{"compound": "Hf2ZrB6", "space_group": "P6/mmm", "method": "DFT (r2SCAN)", "formation energy [eV per atom]": -1.07}
{"compound": "TcPt3B", "space_group": "P3m1", "method": "DFT (r2SCAN)", "volume [Å³ per atom]": 13.5}
{"compound": "crystal of GaP with zinc doping of 10^17.2 per cm³, thermally annealed at 500 °C following 900 °C growth at anion share 0.6 under hydrogen at 10^−2 bar", "method": "Our DFT code (r2SCAN)", "remark": "an upper limit", "log10 of the compensating charge per cm³": 12}
{"compound": "Tb2Ni2Cd", "space_group": "P4/mbm", "method": "DFT (r2SCAN)", "remark": "4f levels left out", "calculated band gap [eV]": 0.00}
{"compound": "(2 0 1) WMnB surface", "space_group": "Pnma", "method": "DFT (r2SCAN)", "surface energy [J/m²]": 3.34}
{"compound": "Tb2ThAl6", "space_group": "P6/mmm", "method": "DFT (r2SCAN)", "remark": "4f moments left out", "magnetic moment [μB per atom]": 0.00}
{"compound": "Nowotny chimney-ladder Rh17Ge22", "method": "DFT (r2SCAN)", "volume [Å³ per atom]": 16.0}
{"compound": "CaFeO3", "space_group": "Imma", "method": "DFT (r2SCAN)", "formation energy [eV per atom]": -2.27}
{"compound": "Bi2O2Se", "space_group": "I4/mmm", "system": "(001) surface", "method": "r2SCAN+rVV10", "surface energy [J/m²]": 0.67}
{"compound": "BaTh4Ir5", "space_group": "Cmcm", "method": "DFT-PBE", "density [g/cm³]": 13.64, "cohesive energy [eV/atom]": 7.18, "states at Fermi level [per eV per atom]": 0.58}
{"compound": "(0 1 1) MnFeP2 surface", "space_group": "Pmn21", "method": "RPBE", "adsorption energy of H by RPBE [eV]": -0.17}
{"compound": "SrAu2Ge2", "space_group": "I4/mmm", "system": "(103) surface", "method": "DFT-PBE", "work function [eV]": 3.94}
{"compound": "ScZr2Po4Te2", "space_group": "C2/m", "method": "r2SCAN+rVV10", "volume [Å³ per atom]": 32.2}
{"compound": "LiBa2MoO6", "space_group": "Fm-3m", "method": "r2SCAN+U", "density [g/cm³]": 5.78, "energy above competing phases [meV/atom]": 82, "states at Fermi level [per eV per atom]": 0.52}
{"compound": "BaGePoO6", "space_group": "P312", "method": "r2SCAN+rVV10", "magnetic moment [μB per atom]": 0.00}
{"compound": "RhF3", "space_group": "R-3c", "method": "an optimally tuned hybrid with spin-orbit coupling", "calculated band gap [eV]": 3.37}
{"compound": "(0 0 1) Rb2Pt2Sn surface", "space_group": "Immm", "method": "DFT-PBE", "surface energy [J/m²]": 0.13}
{"compound": "solid solution of 25 mol% AlAs in GaAs, Be-doped at a level of 10^18.55 cm⁻³, after growth at 400 °C with anion share 0", "method": "VASP (PBEsol with hybrid band edges)", "remark": "in holes, at the solubility limit", "log10 of the doping limit per cm³": 16.95}
{"compound": "LaPtGe3", "space_group": "I4mm", "method": "DFT-PBE", "calculated band gap [eV]": 0.00}
{"compound": "CN|Ge1Si2|CN at +1.5% strain with 6×10¹² holes per cm²", "method": "Our DFT code (LDA, rigid bands)", "Stark shift of the gap [meV]": 75}
{"compound": "CdTaAsO6", "space_group": "P312", "method": "r2SCAN+rVV10", "formation energy [eV per atom]": -2.05}
{"compound": "Gd2GeI2", "space_group": "P-3m1", "method": "r2SCAN+rVV10", "volume [Å³ per atom]": 33.4}
{"compound": "H/Ge1Si1/H slab with hole doping of 21×10¹² cm⁻²", "method": "VASP (PBE, rigid bands)", "Stark shift of the gap [meV]": 31, "gate voltage [V]": -1.54, "capacitance-equivalent thickness [nm]": 1.68}
{"compound": "Y2HgS4", "space_group": "P-1", "method": "r2SCAN+rVV10", "volume [Å³ per atom]": 26.1}
{"compound": "Mg3Ti2O5", "space_group": "P-3m1", "method": "DFT (r2SCAN)", "volume [Å³ per atom]": 9.3}
{"compound": "Ba4NTe2Cl", "space_group": "P4mm", "method": "r2SCAN+rVV10", "magnetic moment [μB per atom]": 0.00}
{"compound": "AgPt7O16", "space_group": "P-1", "method": "DFT (r2SCAN)", "formation energy [eV per atom]": -0.53}
{"compound": "SiC: 4H-SiC with 1 N added, and 1 C and 1 Si removed, in charge state −1, structure 9a9a6d", "method": "DFT (r2SCAN)", "energy from the start [eV]": -0.70}
{"compound": "Au2Al", "space_group": "Fm-3m", "method": "r2SCAN+rVV10", "volume [Å³ per atom]": 18.1}
{"compound": "silver subfluoride (Ag2F)", "system": "(01-11) surface", "method": "r2SCAN+rVV10", "work function [eV]": 4.66}
{"compound": "InSbO4", "space_group": "P21/c", "system": "(011) surface", "method": "r2SCAN+rVV10", "semilocal ionisation energy [eV]": 8.09, "semilocal electron affinity [eV]": 6.37}
{"compound": "(0 0 1) Ir2Pt3Ga surface", "space_group": "C2/m", "method": "DFT (r2SCAN)", "work function [eV]": 5.40}